At the optB86b-vdW level, Ti5Pt5Ge3Si2 in R3m (remark: doubtful: it includes the strain energy of another functional's geometry) shows a formation energy of -0.89 eV/atom.